Calculated properties

We ran PBE0-D3(BJ)//ωB97X-D3(BJ) on the gas-phase dissociative electron attachment e⁻ + TaF5(OMe2) → TaF5⁻ + Me2O (remark: not checked against measurements) and found that its thermochemical threshold energy at 0 K is -0.10 eV.
When the gas-phase dissociative ionization e⁻ + Mg(OH)(OEt) → Mg(OH) + OEt⁺ (rearranged) + 2 e⁻ is calculated with ωB97M-V//ωB97X-D3(BJ) (remark: not checked against measurements), the thermochemical threshold energy at 0 K is 10.31 eV.